OFR2 gives Ag4 Ni5 in I4/mmm (lattice fixed to that of Pd5Ag4) a net magnetic moment of 0.34 μB per atom.
DFT-LDA gives Al1 Cu4 Ni2 in R3m (-2.4% equibiaxial strain in (0001)) a net magnetic moment of 0.02 μB per atom.